Compound & Symmetry & Functional & Remark & Energy of mixing ΔE$_{mix}$ (reference states: LiBeP and AgBeP, both in space group P4/nmm) [meV per atom] \\
\hline
Be2AgLiP2 & P4mm & PET-OMat-S (machine-learned potential) & - & -7.999 \\
tetragonal Ag$_3$Be$_4$LiP$_4$ & I4mm, tetragonal & GGA-PBE & doubtful: the cell and its end members may not have kept one structure & -4.509 \\